Crystal, System, Theory, Remark, Result
hydrogen ingress at the (111) face of molybdenum, "1.9 H atoms/nm², from its most stable site up to 2.15 Å deep to that 2.15 to 4.3 Å deep", RPBE on rescaled rev-vdW-DF2 geometries, the same calculation in rev-vdW-DF2 missed its lab check, overall barrier (without zero-point energy) 0.22 eV
H-covered Si(100)-(2×1) at 1 ML (one H per dimer atom), "reaction Si-H* + VOCl3 → Si-VOCl2* + HCl (ligand exchange on a hydrogen-ended surface), 1.18 nm² cell", RPBE//r2SCAN+rVV10, not checked against measurements; includes a rearrangement after desorption, "overall barrier (largest rise from any state to a later one, desorption included) 1.95 eV"
"fluorinated (0001)-oriented alpha-phase Al2O3, fluorine areal density 10.2×10¹⁴ cm⁻²", "ligand transfer F* + Al(CH3)3 → CH3* + AlF(CH3)2, which hands CH3 to a top Al atom (originally bonded to 2 O and 2 F; already with 1 CH3 in place of as many F), 1.37 nm² cell", RPBE//r2SCAN+rVV10, r2SCAN+rVV10 missed its lab check on barriers; a higher saddle may lie on the way; a lower path may exist; a more strongly bound state lies off this path; the ligand ends on another atom; the saddle may be that of another motion; the starting surface has a lower form, "overall barrier (largest rise from any state to a later one, desorption included) 1.18 eV"
Ir(111) with a terrace O coverage of 8.8 nm⁻², "etch step *IrO2 + *O → IrO3(g) (the Ir is an adatom, and takes O from the terrace), 1.02 nm² cell", RPBE//r2SCAN+rVV10, not checked against measurements; a higher saddle may lie on the way; its electronic state is in doubt; the open-shell product is less sure, "overall barrier (largest rise from any state to a later one, desorption included) 0.69 eV"